Simulation summary

crystal  symmetry  system  theory  remark  result
solid Ga2(C6H12NO)2(Me)4 (C6H12NO has SMILES CC([O-])=NC(C)(C)C)  -  molecular crystal, space group P-1, hypothetical packing copied from the Al analogue  rev-vdW-DF2  -  ρ 1.339 g/cm³; frequency of the lowest optical mode at the Γ point 24 cm-1
tetragonal (P42/nmc) ZrO₂ with uncompensated O vacancies on 1.56% of the O sites  -  epitaxially matched to polar-phase (111) at 0% in-plane biaxial strain, oriented to minimize its own energy, Zr₃₂O₆₃ cell  r²SCAN+rVV10  -  mass density 6.067 g/cm³; effective frequency of the polar phonons 210 cm-1
amorphous Ru70Ta30  -  -  DFT-r2SCAN  not checked against measurements; a learned potential made the glass  density 13.65 g/cm³; rough bulk modulus 280 GPa
wurtzite Al0.67Sc0.33N with Y on 4.17% of the cation sites  -  stress-free, one quasi-random Al30Sc16Y2N48 cell  r²SCAN+rVV10  -  mass density 3.499 g/cm³; effective polar phonon wavenumber perpendicular to c 598 cm-1; effective polar-mode frequency along the c-axis 473 cm-1
germanium-doped monoclinic Hf₀.₅Zr₀.₅O₂, S.G. P21/c, 6.25% cation-site doping, 3.12% of O sites vacant and uncompensated  -  zero pressure, one Hf₁₅Zr₁₅Ge₂O₆₂ SQS  r²SCAN+rVV10  -  mass density 7.736 g/cm³; effective frequency of the polar phonons 339 cm-1
boron- and gadolinium-codoped wurtzite AlN, with 8.33% and 8.33% of cation sites occupied, respectively  -  zero pressure, one Al₄₀B₄Gd₄N₄₈ SQS  r²SCAN+rVV10  -  mass density 3.957 g/cm³; effective polar phonon wavenumber perpendicular to c 600 cm-1; effective polar-mode frequency along the c-axis 564 cm-1
solid Ga(C4H10NO)(Me)2 (C4H10NO has SMILES CNCCC[O-])  -  crystal of discrete molecules, P21, 2 f.u. per primitive cell  rev-vdW-DF2  -  ρ 1.430 g/cm³; unit-cell length along the unique axis 7.126 angstrom
solid C12H26Br2N2Si (SMILES CC1C(C)N(C(C)(C)C)[Si](Br)(Br)N1C(C)(C)C)  -  molecular crystal, sp. gr. P21/c, Z_prim = 4, one ordered configuration of the disordered crystal  rev-vdW-DF2  -  ρ 1.533 g/cm³; unit-cell length along the unique axis 15.551 angstrom
scandium trialuminide (Al₃Sc)  Pm3̄m  randomly distributed H interstitials, 5.8 per 100 host lattice sites, initially placed at the site picked by a machine-learned interatomic potential  DFT-PBEsol  the interstitials may not be on their most stable site  ρ 3.06 g/cm³; volumetric strain with respect to the ideal crystal with an equal number of sites (error bar of at least 0.5 percentage points) 1.1 %
a-W₅₀Si₂₀N₃₀  -  spin-unpolarized  RPBE on rescaled r²SCAN cells  not checked against measurements; a learned potential made the glass  mass density 12.67 g/cm³
Y,Ge-codoped m-ZrO₂ (P21/c), 6.25% Y and 3.12% Ge per cation site, compensating V_O on 1.56% of O sites  -  zero pressure, one Zr₂₉Y₂GeO₆₃ SQS  r²SCAN+rVV10  -  mass density 5.723 g/cm³; effective frequency of the polar phonons 343 cm-1
La(C₅H₅)₃ as a crystalline solid  -  molecules joined by long bonds, space group P21/c, 8 formula units per primitive cell, hypothetical packing copied from the Ho analogue  rev-vdW-DF2  -  ρ 1.870 g/cm³; unit-cell length along the unique axis 14.331 angstrom